Computed values

r2SCAN gives rhombohedral C1 Hf2 N3 Sc2 (R3̄m) a crystal density of 8.85 g/cm^3, a decomposition energy (negative if stable) of 49 meV atom⁻¹, an atomisation energy per atom of 7.20 eV per atom and a N(EF) of 0.15 per eV per atom.